The point defect Te$_{\mathrm{P}}$ in CuPS (space group Pnma, #62) (on 1 of 8 sublattice sites) was studied in DFT-r2SCAN, where its average DOS within approximately ±0.4 eV of the Fermi level equals 0.145 states/eV per atom.

LaNiRuGe$_{2}$ (space group F222, #22) was studied in DFT-r2SCAN, where its average DOS within approximately ±0.4 eV of the Fermi level equals 0.595 states/eV per atom, its arithmetic mean of the Voigt and Reuss shear moduli equals 65.92 GPa, its aggregate Young's modulus Y (VRH) equals 166.6 GPa, its polycrystalline Poisson's ratio ν (Hill average) equals 0.263, its longitudinal sound speed in the polycrystalline material equals 5.018 km/s and its v$_{t}$ (polycrystal) equals 2.844 km/s.